rev-vdW-DF2 run on tetragonal BaPt(CN)₄ (P4/mcc, No. 124) finished: theoretical bandgap energy = 2.31 eV
r2SCAN+rVV10 run on orthorhombic BiNb₃SbTe₅ (111) surface (Fmm2, No. 42) (remark: may be polar) finished: surface energy σ = 1.02 J m⁻²
HSE06 run on trigonal Y₂WO₆ (P321, No. 150) finished: formation energy from the elements = -3.12 eV/atom; vs expt.: Y2WO6 (P2/c): formation enthalpy -2929 kJ/mol
PBEsol run on Sn2AsTe (R-3m) finished: magnetization M = 0.00 μ_B/atom
HSE06 run on hexagonal BeSe (P6₃mc, No. 186) finished: magnetization M = 0.00 μ_B/atom
rev-vdW-DF2 run on orthorhombic Hf₃C (Immm, No. 71) finished: atomic volume = 18.0 A^3/atom
r2SCAN+rVV10 run on PbSnW2O8 (P21) finished: D_calc = 7.13 g/cm³, energy relative to competing phases = 49 meV atom⁻¹, energy of cohesion = 5.89 eV/atom
r2SCAN+rVV10 run on Au6Sn7Si3P12 (Cmm2) finished: D_calc = 7.01 g/cm³, energy relative to competing phases = 45 meV atom⁻¹, energy of cohesion = 3.81 eV/atom
r2SCAN run on hexagonal ZrBeB (P6₃/mmc, No. 194) finished: D_calc = 5.24 g/cm³, energy relative to competing phases = 20 meV atom⁻¹, energy of cohesion = 5.86 eV/atom, N(EF) = 0.36 per eV per atom
rev-vdW-DF2 run on orthorhombic CSe₂ (Cmce, No. 64) finished: theoretical bandgap energy = 1.73 eV
HSE06 run on rhombohedral ordered Au₃Sn₀.₅Ge₁.₅Si₃P₆ (R3m, No. 160) finished: theoretical bandgap energy = 0.50 eV
r2SCAN run on orthorhombic Zr₂O (101) surface (Pnnm, No. 58) finished: surface energy σ = 1.82 J m⁻²